AgNiCl4 (P2/m)
functional: r2SCAN+U+rVV10
net magnetization: 0.00 μ_B/atom

Hf2FeAu (P4/mmm)
functional: r²SCAN
net magnetization: 0.00 μ_B/atom

RbLi2PuI6 (R3)
functional: r2SCAN+rVV10
net magnetization: 0.50 μ_B/atom

RuPt2 (I4/mmm)
functional: r²SCAN
net magnetization: 0.00 μ_B/atom

Cu2As2O7 (C2/m)
functional: r2SCAN+U
net magnetization: 0.00 μ_B/atom

Ti8NiAg3 (P4/mmm)
functional: r²SCAN
net magnetization: 0.00 μ_B/atom

Ni6Co3S8 (Imm2)
functional: r²SCAN
net magnetization: 0.11 μ_B/atom

EuNiB3O7 (Cmme)
functional: r2SCAN+U
net magnetization: 0.67 μ_B/atom